Compound & Space group & Case & Theory & Result \\
\hline
TiGaO$_{3}$ & R3c, #161 & - & DFT (LDA) & density of states within about 0.4 eV of the Fermi level 0.564 states/eV per atom; spin polarisation near the Fermi level 74.33 %; largest spin moment on one atom 0.737 μB \\
Hf$_{3}$Ta$_{3}$BC$_{5}$ & Cm, #8 & Ti substituting for Ta (next to 1 B and 5 C), 16.7% Ti doping & DFT-PBE & density of states within about 0.4 eV of the Fermi level 0.249 states/eV per atom \\
MnFe$_{3}$Ni$_{4}$ & I4/mmm, #139 & - & DFT-r2SCAN & density of states within about 0.4 eV of the Fermi level 0.672 states/eV per atom; spin polarisation near the Fermi level -58.88 %; largest spin moment on one atom 3.581 μB \\
LiSnTeSe & R3m, #160 & Br substituting for Se, 25% Br doping & DFT-PBE & density of states within about 0.4 eV of the Fermi level 0.353 states/eV per atom \\